Simulation summary

1. NdNi2Sn2 in P4/nmm, (101) surface, ending in Nd over NiSn: DFT (r2SCAN) γ<sub>surf</sub> 1.3 J/m²
2. Ni (10-10) surface in P6<sub>3</sub>/mmc, hexagonal, Ni-terminated, with 2 Ni beneath: DFT (r2SCAN) γ<sub>surf</sub> 2.2 J/m²; vs experiment: Ni (Fm-3m): mean surface energy 2.28 J/m² (crystal-vapor)
3. TlBiS2 in R-3m, Tb on Bi's site, in the growth that favours it most: r²SCAN+rVV10 with HSE06 band edges formation energy at the VBM for charge state 0 -0.01 eV
4. O4 Sr2 Zr1 in Pbam, orthorhombic, La<sub>Sr</sub>: r²SCAN with HSE06 band edges (remark: further charges may be stable) free-to-bound emission linewidth at 300 K (hole capture in charge state 0) 0.63 eV